DFT results

Task: estimate the PET-OMat-S+D3(BJ) (machine-learned potential) result for the (100) facet of potassium sodium vanadium oxide KNa2VO4 (I-42m) (8.6 Å film).
Answer: surface energy 0.73 J/m²

Task: estimate the rVV10 result for Hf at the Ti position (HfTi) (site 2 of 3) in MgTi5Ni6 intermetallic (C2/m) (1 in 10).
Answer: density of states within about 0.4 eV of the Fermi level 1.036 states/eV per atom

Q: What does r2SCAN+rVV10 give for the (11-20) surface of SrPb2Te3 (P-3m1) (11.5 Å film) (remark: doubtful: it includes the strain energy of another functional's geometry)?
A: The surface energy is 0.60 J/m².

Q: What does GGA-PBEsol give for Ta5WMo6 intermetallic (Immm)?
A: The density of states within about 0.4 eV of the Fermi level is 0.603 states/eV per atom.

Task: estimate the HSE result for a neutral In vacancy (VIn) in Y6In2CO (Fm-3m) (30-atom cell, from the pure elements) (remark: doubtful: it includes the strain energy of another functional's geometry).
Answer: formation energy 4.78 eV

Q: What does GGA-PBEsol give for the (0001) facet of Co2In3 intermetallic (P-3m1) (10.5 Å film)?
A: The calculated band gap is 0.00 eV.

Task: estimate the HSE result for the tantalum cobalt silicide Ta2CoSi2 (C2/m).
Answer: calculated band gap 0.00 eV

Q: What does r²SCAN give for Ti substituting for Ga in MnGa4 (R-3m) (1 in 24)?
A: The density of states within about 0.4 eV of the Fermi level is 0.299 states/eV per atom, the spin polarisation near the Fermi level is 5.54 %, the net spin moment of the cell is 1.911 μB and the largest spin moment on one atom is 2.097 μB.

Task: estimate the r²SCAN result for Sb at the S position (Sb_S) (site 2 of 4) in RbVP2S7 (C2) (1 in 28).
Answer: net spin moment of the cell 7 μB and largest spin moment on one atom 1.812 μB

Q: What does HSE give for In3Ga2P4As (Cm)?
A: The calculated widest gap near the Fermi level is 1.435 eV and the calculated gap between filled and empty levels is 1.435 eV.

Q: What does r²SCAN give for a neutral Co-on-Fe antisite in FeCo2Ga4 (I4/mmm) (28-atom cell) (remark: doubtful)?
A: The mean outward shift of the defect site's first shell of neighbours is -0.002 Å and the largest shift of a host atom is 0.022 Å.

Task: estimate the r2SCAN+rVV10 result for Mg2NiO3 (P-3m1).
Answer: largest spin moment on one atom 1.666 μB

Q: What does BLYP give for the indium gold bismuth antimonide In3Au6BiSb2 (Cm)?
A: The density of states within about 0.4 eV of the Fermi level is 0.360 states/eV per atom.

Q: What does optB88-vdW give for Ca3MgNb2N6 (P1)?
A: The electron effective mass is 0.92 electron masses.

Task: estimate the GGA-PBEsol result for the (001) facet of Pt7Ag5 intermetallic (C2/m) (20.6 Å film).
Answer: surface energy 1.53 J/m²

Task: estimate the EAM (force field) result for TiPd7Cu4 (P-3m1).
Answer: volume 14.5 Å³ per atom

Task: estimate the vdW-DF2 result for a neutral Ba vacancy (VBa) (14-fold site) in Ba2Ca2PBiO (I4mm) (35-atom cell) (remark: doubtful: the moment doesn't fit the electron count, so bands are partly filled on this k-mesh).
Answer: net spin moment of the cell 0.792 μB and largest spin moment on one atom 0.123 μB

Q: What does HISS give for the scandium indium aluminum nitride ScIn4AlN6 (P3m1)?
A: The calculated widest gap near the Fermi level is 2.319 eV and the calculated gap between filled and empty levels is 2.319 eV.

Q: What does optB88-vdW give for the (100) surface of CuGaAl (P4/nmm) (4.1 Å film) (remark: doubtful: it includes the strain energy of another functional's geometry)?
A: The surface energy is 1.06 J/m².

Task: estimate the GGA-PBEsol result for LaFe3Ge2 (P63/mmc).
Answer: density of states within about 0.4 eV of the Fermi level 0.837 states/eV per atom, spin polarisation near the Fermi level -21.66 % and largest spin moment on one atom 2.473 μB

Task: estimate the vdW-DF-cx result for the (100) surface of Ti4Fe (I4/m) (10.6 Å film).
Answer: density of states within about 0.2 eV of the Fermi level 1.326 states/eV per atom

Q: What does PET-OMAD-S (machine-learned potential) give for K6ZnCdH10 (I-42m)?
A: The elastic Debye temperature is 295.4 K.

Q: What does PBEsol+DMFT give for the zirconium iron antimonide Zr6FeSb2 (P-62m)?
A: The largest lasting moment of a d shell in the paramagnet is 0.419 μB and the largest instantaneous moment of a d shell is 1.822 μB.

Task: estimate the HSE result for a neutral N vacancy (VN) (site 6 of 6) in indium aluminum nitride InAl5N6 (P3m1) (48-atom cell).
Answer: calculated gap between filled and empty levels 0.000 eV